First-principles data

- Cl-transfer step from adsorbed MoOCl to the Mo(110) surface, MoOCl* → MoO* + Cl*: rev-vdW-DF2 Mo-Cl bond length in the transition state (breaking bond) 4.13 Å, absolute value of the transition-state imaginary frequency, frozen slab 69 cm^-1, Bader charge on the adsorbate in the transition state (net) -1.47 e, zero-point vibrational energy correction to the forward reaction barrier -0.01 eV
- pristine CoSi2(111) terminated by a complete Si–Co–Si triple layer, reacted CF2 (split into CF (on Co and Si) and F (on Si)), coverage 0.91 per nm²: r2SCAN on r2SCAN+rVV10 geometries (remark: other products may be lower) work function after adsorption 5.50 eV
- amorphous InGaO_x (In/Ga = 1/5), O atom (bonded to 3 Ga at 1.85 to 1.98 Å) (the lower in coupling of 2 such), defect-free, quenched sample 1: LAK on r2SCAN geometries (remark: such values missed their lab check; a learned potential made the glass) NQCC C_Q for ¹⁷O 4.71 MHz
- ZrSi2 (space group Cmcm), jump of one host Zr atom into a neighboring Zr vacancy, 3.67 Å jump with fractional vector 0, 0, -1: r2SCAN + a wind-force scattering model (remark: this method missed its lab check; its sign is often wrong in transition metals) electromigration wind-force coefficient K, Z*_wind × ρ, with j parallel to the jump vector (negative = force in the direction of electron flow) -271 μΩ cm
- bare Ru(0001) slab, reaction [C4H10O3P]* + MoCl5 → Cl* + [C4H10O3P]MoCl4* at a full inhibitor layer of butylphosphonic acid (bound by BuPO3H2 → PC4H10O3* + ½ H2; 5.7 per nm²), less one molecule per cell,, 1.57 nm² cell: optB88-vdW//r2SCAN+rVV10 (remark: not checked against measurements; includes a rearrangement of the surface; the reference layer relaxed to a lower form; the top may be a constrained point on the way into the layer) saddle-point energy relative to the isolated reactants -0.72 eV
- Si, defect pair of substitutional tin and substitutional indium, charge 0, spin 1/2, about C3v symmetry, nucleus: Sn with 3 Si at 2.52 Å and 1 In at 2.80 Å, part of the defect and with the most spin: DFT-HSE06 (remark: the isotropic part lacks core polarization) isotropic ¹¹⁹Sn hyperfine coupling constant A_iso -166 MHz, A_dip(¹¹⁹Sn) (A∥ = A_iso + 2A_dip) -283 MHz
- the gas-phase dissociative electron attachment e⁻ + InMe(OSiMe3) → In(OSiMe3) + CH3⁻: B2GP-PLYP-D3(BJ)//ωB97X-D3(BJ) (remark: not checked against measurements) minimum energy thermochemically required for the reaction at 0 K 0.50 eV
- gas-phase dissociative electron attachment e⁻ + Hf(tBu)(OMe)3 → Hf(tBu)(OMe)2⁻ + OCH3: B2GP-PLYP-D3(BJ)//ωB97X-D3(BJ) (remark: not checked against measurements) minimum energy thermochemically required for the reaction at 0 K 5.08 eV